DFT results

Crystal  Symmetry  System  Theory  Remark  Result  measured
WC2  P6422  -  DFT (PBE)  -  V/N 8.9 Å^3/atom  -
Tl<sub>3</sub>Cu<sub>5</sub>O<sub>4</sub>  #5  -  SevenNet-l3i5 (machine-learned potential)  doubtful: it relaxed to a cell whose proportions differ from the given one's by over 8%  V/N 18.3 Å^3/atom  -
cubic lead zirconate  #221  -  r2SCAN meta-GGA  -  theoretical energy band gap 2.84 eV  -
GaBNAs  #156  on the lattice of AlBNAs  PW91  -  theoretical energy band gap 0.00 eV  -
In<sub>2</sub>Ga<sub>2</sub>AlAs<sub>5</sub>  #160  +0.5% uniaxial strain along [11-20]  PET-OMat-S (machine-learned potential)  -  V/N 26.1 Å^3/atom  -
AlMoCo<sub>6</sub>  #123  -  DFT (PBE)  -  net magnetization 0.16 μB per atom  -
FeCr<sub>2</sub>O<sub>4</sub> (iron chromite)  #227  -  r2SCAN meta-GGA  -  net magnetization 0.29 μB per atom  saturation moment per atom = 0.11 μB (spinel)
CaZn<sub>3</sub>O<sub>4</sub>  #121  -  r2SCAN meta-GGA  -  reciprocal of the direction-averaged inverse hole effective mass 1.155 mₑ  -